First-principles data

Formula; System; Theory; Remark; Result
α-cristobalite SiO2(101) with a single-silanol density of 4.9 nm⁻²; "band of the Si-O stretch of OH bonded to Hf and Si (mixed with the torsion of OH bonded to Si; 2 modes per cell) at the reacting site before the step Hf-O-H* + SiH3(NiPr2) → Hf-O-SiH3* + HNiPr2 (earlier: HfCl4 binds at O-H and loses Cl as HCl, then H2O replaces the grafted group's Cl with OH, releasing HCl (three times)), 1.6 nm² cell"; rev-vdW-DF2; not checked against measurements; per-cell infrared absorption intensity for light polarized normal to the surface 41 km/mol
bare Mo(110); "band of the symmetric C-H stretch of CH2 bonded to C and Ru (mixed with the antisymmetric C-H stretch of CH3 bonded to C; 2 modes per cell) at the reacting site after the step Ru(dmbd)(CO)3 → Ru(dmbd)(CO)2* + CO* (dmbd = 2,3-dimethylbutadiene), 1.1 nm² cell"; r²SCAN+rVV10; "not checked against measurements; the product may have lower forms"; per-cell infrared absorption intensity for light polarized normal to the surface 4.3 km/mol
bare Ru(0001) surface; "band of the bend of CH bonded to two C, Pt and Ru (mixed with the C-C stretch of CH bonded to two C, Pt and Ru; the 5th highest in wavenumber of 8 such; 2 modes per cell) at the reacting site after the step Pt(MeCp)Me3 → C9H15Pt* + H* (Pt(MeCp)Me3 dissociates at a C-H bond of the ring's methyl), 1.0 nm² cell"; rev-vdW-DF2; "not checked against measurements; the product may have lower forms"; per-cell infrared absorption intensity for light polarized normal to the surface 2.6 km/mol
clean Si0.25Ge0.75(001)-2×1; "band of the rock of CH3 bonded to Si (mixed with the wag of SiH2 bonded to C and Si; 2 modes per cell) at the reacting site after the step SiH3CH3(g) → SiH2CH3* + H* (at the two atoms of one dimer (bare Si and bare Si)), 2.5 nm² cell"; r²SCAN+rVV10; "not checked against measurements; the product may have lower forms"; per-cell infrared absorption intensity for light polarized normal to the surface 96 km/mol
OH-terminated monoclinic HfO2(001) (7.6 bridging OH nm⁻²); "band of the bend of OH bonded to two Hf (the highest in wavenumber of 4 such; 3 modes per cell) at the reacting site before the step O-H* + (O)2HfCl2* → (O)3HfCl* + HCl (earlier: HfCl4 binds at O-H and loses Cl as HCl, then the grafted group loses Cl as HCl to another O-H; one surface proton had also moved), 1.1 nm² cell"; r²SCAN+rVV10; not checked against measurements; per-cell infrared absorption intensity for light polarized normal to the surface 0.5 km/mol
hydroxylated alpha-Al2O3 (0001) carrying 15.3 × 10¹⁴ bridging OH/cm²; "band of the bend of OH bonded to two Al (the highest in wavenumber of 4 such; one mode per cell) at the reacting site after the step O-H* + Si(nPr)Cl3 → O-Si(nPr)Cl2* + HCl, 1.4 nm² cell"; DFT (PBEsol); "not checked against measurements; the product may have lower forms"; per-cell infrared absorption intensity for light polarized normal to the surface 2.4 km/mol
silicon (111) surface terminated with one OH group per outermost atom; band of the O-H stretch of OH bonded to Si (5 modes per cell) at the reacting site before the step O-H* + MoO2Cl2 → O-MoO2Cl* + HCl, 1.2 nm² cell; rev-vdW-DF2; "not checked against measurements; an idealized termination"; per-cell infrared absorption intensity for light polarized normal to the surface 68 km/mol
bare Ir(111) surface; band of the antisymmetric C-H stretch of CH3 bonded to Si (6 modes per cell) at the reacting site after the step SiHMe3 → SiMe3* + H*, 1.0 nm² cell; rev-vdW-DF2; "not checked against measurements; the product may have lower forms"; per-cell infrared absorption intensity for light polarized normal to the surface 25 km/mol
β-Si3N4(0001) surface terminated with 6.0 NH2 and 6.0 NH per nm²; band of the free N-H stretch of weakly hydrogen-bonded NH2 bonded to Si (one mode per cell) at the reacting site before the step N-HfCl2(NH2)* + NH3 → N-HfCl(NH2)2* + HCl (earlier: HfCl4 binds at N-H and loses Cl as HCl, then NH3 replaces the grafted group's Cl with NH2, releasing HCl), 1.5 nm² cell; DFT (PBEsol); "not checked against measurements; rough, from few k-points"; IR intensity per cell summed over both in-plane directions 39 km/mol
Ge(100)-(2×1) surface made up of H–Ge–Ge–SH dimers with all SH groups on one side of the row; band of the torsion of SH bonded to Ge (one mode per cell), 1.3 nm² cell; r²SCAN+rVV10; not checked against measurements; per-cell infrared absorption intensity for light polarized normal to the surface 0.3 km/mol
clean h-La2O3(0001) surface; "band of the La-O stretch of O bonded to La and Mo (mixed with the Mo-O stretch of O bonded to three La and Mo; the higher in wavenumber of 2 such; one mode per cell) at the reacting site after the step MoO2Cl2 → MoO2Cl* + Cl*, 1.2 nm² cell"; DFT (PBEsol); "not checked against measurements; the product may have lower forms"; per-cell infrared absorption intensity for light polarized normal to the surface 36 km/mol
bare Co(0001) surface; band of the symmetric Hf-Cl stretch of Cl bonded to Hf (one mode per cell) at the reacting site after the step HfCl4 → HfCl3* + Cl*, 0.8 nm² cell; rev-vdW-DF2; "not checked against measurements; the product may have lower forms"; per-cell infrared absorption intensity for light polarized normal to the surface 0.9 km/mol